Simulation summary

aq. reaction producing SiH3(CH3) + SiF(OH)3 from Si(OH)3(SiH2CH3) + HF, undissociated molecules at 1 mol/L in pure water, no explicit solvent
functional: PBE0-D3(BJ)/SMD//B3LYP-D4
remark: checked against only a few measurements; the continuum hydrates HF too weakly
Gibbs free energy change for the reaction at 25 °C: -146.3 kJ/mol

reaction HF + Si(OH)3(SiH(SiH3)2) → SiF(OH)3 + SiH2(SiH3)2 in aqueous solution, undissociated molecules at 1 mol/L in pure water, no explicit solvent
functional: LC-ωPBE-D3(BJ)/SMD//B3LYP-D4
remark: checked against only a few measurements; the continuum hydrates HF too weakly
Gibbs free energy change for the reaction at 25 °C: -138.5 kJ/mol

aq. reaction producing CH4 + Si(OH)3(CH3) from Si(OH)2(CH3)2 + H2O, undissociated molecules at 1 mol/L in pure water, no explicit solvent
functional: DLPNO-CCSD(T)/CBS//B3LYP-D4 plus ωB97M-V/SMD solvation
remark: checked against only a few measurements
Gibbs free energy change for the reaction at 25 °C: -105.1 kJ/mol

the aqueous reaction H2O2 + AlCl2(PH2)(H2O) → H2O + AlCl2(OPH2)(H2O), undissociated molecules at 1 mol/L in pure water, no explicit solvent
functional: DLPNO-CCSD(T)/CBS//B3LYP-D4 plus ωB97M-V/SMD solvation
remark: checked against only a few measurements
Gibbs free energy change for the reaction at 25 °C: -414.7 kJ/mol

aq. reaction producing NH3 + HfF3(OOH) from H2O2 + HfF3(NH2), undissociated molecules at 1 mol/L in pure water, no explicit solvent
functional: r2SCAN-D4/SMD//B3LYP-D4
remark: checked against only a few measurements
Gibbs free energy change for the reaction at 25 °C: -78.3 kJ/mol

reaction between HF and Sc(OH)2(NHScF2(H2O))(H2O) in water yielding Sc(OH)2(NH2)(H2O) and ScF3(H2O), undissociated molecules at 1 mol/L in pure water, no explicit solvent
functional: PBE0-D3(BJ)/SMD//B3LYP-D4
remark: checked against only a few measurements; the continuum hydrates HF too weakly
Gibbs free energy change for the reaction at 25 °C: -105.8 kJ/mol

aq. reaction producing CdBr(OH)(H2O)2 + TeH2 from HBr + Cd(OH)(TeH)(H2O)2, undissociated molecules at 1 mol/L in pure water, no explicit solvent
functional: ωB97M-V/SMD//B3LYP-D4
remark: checked against only a few measurements
Gibbs free energy change for the reaction at 25 °C: -34.5 kJ/mol
change in electronic energy on reaction: -32.8 kJ/mol

aqueous reaction H2O2 + H10O7Si5 (SMILES O[Si]1(O)O[SiH2]O[SiH2]O[SiH2]O[SiH2]O1) → Si(OH)2(OOH)(OSiH2OSiH2OSiH2OSiH2OH), undissociated molecules at 1 mol/L in pure water, no explicit solvent
functional: DLPNO-CCSD(T)/CBS//B3LYP-D4 plus ωB97M-V/SMD solvation
remark: checked against only a few measurements
Gibbs free energy change for the reaction at 25 °C: 51.3 kJ/mol

the aqueous reaction HCl + Al(OH)2(NHAlF(OH)(H2O))(H2O) → Al(OH)2(NH2)(H2O) + AlFCl(OH)(H2O), undissociated molecules at 1 mol/L in pure water, no explicit solvent
functional: PBE0-D3(BJ)/SMD//B3LYP-D4
remark: checked against only a few measurements
Gibbs free energy change for the reaction at 25 °C: -64.2 kJ/mol

aqueous reaction HF + Si(OH)3(Si(OH)3) → SiH(OH)3 + SiF(OH)3, undissociated molecules at 1 mol/L in pure water, no explicit solvent
functional: ωB97M-V/SMD//B3LYP-D4
remark: checked against only a few measurements; the continuum hydrates HF too weakly
Gibbs free energy change for the reaction at 25 °C: -177.5 kJ/mol
change in electronic energy on reaction: -167.4 kJ/mol

aq. reaction producing CH3COOH + Si(OH)2(OCH3)(OSiH3) from CH3C(O)OOH + Si(OH)2(CH3)(OSiH3), undissociated molecules at 1 mol/L in pure water, no explicit solvent
functional: ωB97M-V/SMD//B3LYP-D4
remark: checked against only a few measurements
Gibbs free energy change for the reaction at 25 °C: -330.2 kJ/mol
change in electronic energy on reaction: -338.1 kJ/mol

aq. reaction producing SbH2Br + AlBrCl2(H2O) from Br2 + AlCl2(SbH2)(H2O), undissociated molecules at 1 mol/L in pure water, no explicit solvent
functional: r2SCAN-D4/SMD//B3LYP-D4
remark: checked against only a few measurements
Gibbs free energy change for the reaction at 25 °C: -298.0 kJ/mol

aq. reaction producing SiHF(OH)(SiH3) + H2 from HF + SiH2(OH)(SiH3), undissociated molecules at 1 mol/L in pure water, no explicit solvent
functional: DLPNO-CCSD(T)/CBS//B3LYP-D4 plus ωB97M-V/SMD solvation
remark: checked against only a few measurements; the continuum hydrates HF too weakly
Gibbs free energy change for the reaction at 25 °C: -111.3 kJ/mol

aq. reaction producing SiH2(GeH3)(ONH2) + H2 from NH2OH + SiH3(GeH3), undissociated molecules at 1 mol/L in pure water, no explicit solvent
functional: ωB97M-V/C-PCM//B3LYP-D4
remark: checked against only a few measurements
Gibbs free energy change for the reaction at 25 °C: -45.5 kJ/mol

reaction between H2O2 and Al(OH)2(NHAlF2(H2O))(H2O) in water yielding AlF2(OOH)(H2O) and Al(OH)2(NH2)(H2O), undissociated molecules at 1 mol/L in pure water, no explicit solvent
functional: LC-ωPBE-D3(BJ)/SMD//B3LYP-D4
remark: checked against only a few measurements
Gibbs free energy change for the reaction at 25 °C: -4.9 kJ/mol

aq. reaction producing NH3 + HfF4 from HF + HfF3(NH2), undissociated molecules at 1 mol/L in pure water, no explicit solvent
functional: PBE0-D3(BJ)/SMD//B3LYP-D4
remark: checked against only a few measurements; the continuum hydrates HF too weakly
Gibbs free energy change for the reaction at 25 °C: -109.7 kJ/mol

the aqueous reaction HOCl + SiH(OH)(GeH3)2 → HCl + SiH(OH)(GeH3)(OGeH3), undissociated molecules at 1 mol/L in pure water, no explicit solvent
functional: ωB97M-V/SMD//B3LYP-D4
remark: checked against only a few measurements
Gibbs free energy change for the reaction at 25 °C: -370.8 kJ/mol
change in electronic energy on reaction: -375.0 kJ/mol

aq. reaction producing AlCl2(OH)(H2O) + SbH3 from H2O + AlCl2(SbH2)(H2O), undissociated molecules at 1 mol/L in pure water, no explicit solvent
functional: PBE0-D3(BJ)/SMD//B3LYP-D4
remark: checked against only a few measurements
Gibbs free energy change for the reaction at 25 °C: -68.4 kJ/mol

the aqueous reaction H3PO4 + Zr(OH)3(OSiF3) → SiF3(OP(O)(OH)2) + Zr(OH)4, undissociated molecules at 1 mol/L in pure water, no explicit solvent
functional: LC-ωPBE-D3(BJ)/SMD//B3LYP-D4
remark: checked against only a few measurements
Gibbs free energy change for the reaction at 25 °C: 51.2 kJ/mol

aqueous reaction H2O2 + H16Ge10 (SMILES [GeH2]1[GeH]2[GeH2][GeH]3[GeH2][GeH]1[GeH2][GeH]([GeH2]2)[GeH2]3) → H2O + H16Ge10O (SMILES [O]1[GeH2][GeH]2[GeH2][GeH]3[GeH2][GeH]1[GeH2][GeH]([GeH2]2)[GeH2]3), undissociated molecules at 1 mol/L in pure water, no explicit solvent
functional: r2SCAN-D4/SMD//B3LYP-D4
remark: checked against only a few measurements
Gibbs free energy change for the reaction at 25 °C: -321.6 kJ/mol

the aqueous reaction H2O + Ga(OH)2(NHGaF(OH)(H2O))(H2O) → Ga(OH)2(NH2)(H2O) + GaF(OH)2(H2O), undissociated molecules at 1 mol/L in pure water, no explicit solvent
functional: DLPNO-CCSD(T)/CBS//B3LYP-D4 plus ωB97M-V/SMD solvation
remark: checked against only a few measurements
Gibbs free energy change for the reaction at 25 °C: -6.9 kJ/mol

reaction between H2O and Sc(OH)2(OScCl2(H2O))(H2O) in water yielding ScCl2(OH)(H2O) and Sc(OH)3(H2O), undissociated molecules at 1 mol/L in pure water, no explicit solvent
functional: LC-ωPBE-D3(BJ)/SMD//B3LYP-D4
remark: checked against only a few measurements
Gibbs free energy change for the reaction at 25 °C: 38.9 kJ/mol

reaction H2O2 + Sn(OH)3(OSnF(OH)2) → SnF(OH)2(OOH) + Sn(OH)4 in aqueous solution, undissociated molecules at 1 mol/L in pure water, no explicit solvent
functional: LC-ωPBE-D3(BJ)/SMD//B3LYP-D4
remark: checked against only a few measurements
Gibbs free energy change for the reaction at 25 °C: 20.2 kJ/mol

aqueous-phase reaction CH3C(O)OOH + SiF3(Si(GeH3)3) -> CH3COOH + SiF3(OSi(GeH3)3), undissociated molecules at 1 mol/L in pure water, no explicit solvent
functional: ωB97M-V/C-PCM//B3LYP-D4
remark: checked against only a few measurements
Gibbs free energy change for the reaction at 25 °C: -505.5 kJ/mol

reaction NH3 + Hf(OH)3(OHf(OH)3) → Hf(OH)3(NH2) + Hf(OH)4 in aqueous solution, undissociated molecules at 1 mol/L in pure water, no explicit solvent
functional: PBE0-D3(BJ)/SMD//B3LYP-D4
remark: checked against only a few measurements
Gibbs free energy change for the reaction at 25 °C: 75.1 kJ/mol

H3PO4 + Si(SiH3)(OSiH3)3 → Si(SiH3)(OSiH3)2(OP(O)(OH)2) + SiH3(OH) in water, undissociated molecules at 1 mol/L in pure water, no explicit solvent
functional: ωB97M-V/C-PCM//B3LYP-D4
remark: checked against only a few measurements
Gibbs free energy change for the reaction at 25 °C: 17.2 kJ/mol

the aqueous reaction SiF3(SiH2SiH3) + H2O2 → SiF3(OSiH2SiH3) + H2O, undissociated molecules at 1 mol/L in pure water, no explicit solvent
functional: ωB97M-V/SMD//B3LYP-D4
remark: checked against only a few measurements
Gibbs free energy change for the reaction at 25 °C: -524.6 kJ/mol
change in electronic energy on reaction: -539.0 kJ/mol

aq. reaction producing Si(OH)4 + SbH3 from H2O + Si(OH)3(SbH2), undissociated molecules at 1 mol/L in pure water, no explicit solvent
functional: r2SCAN-D4/SMD//B3LYP-D4
remark: checked against only a few measurements
Gibbs free energy change for the reaction at 25 °C: -94.4 kJ/mol

the aqueous reaction HF + Si(OH)3(SiF3) → SiF4 + SiH(OH)3, undissociated molecules at 1 mol/L in pure water, no explicit solvent
functional: ωB97M-V/C-PCM//B3LYP-D4
remark: checked against only a few measurements
Gibbs free energy change for the reaction at 25 °C: -148.3 kJ/mol

reaction H2O + TiF3(OSi(OH)3) → Si(OH)4 + TiF3(OH) in aqueous solution, undissociated molecules at 1 mol/L in pure water, no explicit solvent
functional: r2SCAN-D4/SMD//B3LYP-D4
remark: checked against only a few measurements
Gibbs free energy change for the reaction at 25 °C: -0.6 kJ/mol

the aqueous reaction HF + Si(OH)3(SiH2SiH3) → SiF(OH)3 + Si2H6, undissociated molecules at 1 mol/L in pure water, no explicit solvent
functional: DLPNO-CCSD(T)/CBS//B3LYP-D4 plus ωB97M-V/SMD solvation
remark: checked against only a few measurements; the continuum hydrates HF too weakly
Gibbs free energy change for the reaction at 25 °C: -158.2 kJ/mol

Si(OCH3)(OSiH3)3 + H3PO4 → Si(OCH3)(OSiH3)2(OP(O)(OH)2) + SiH3(OH) in water, undissociated molecules at 1 mol/L in pure water, no explicit solvent
functional: LC-ωPBE-D3(BJ)/SMD//B3LYP-D4
remark: checked against only a few measurements
Gibbs free energy change for the reaction at 25 °C: 5.6 kJ/mol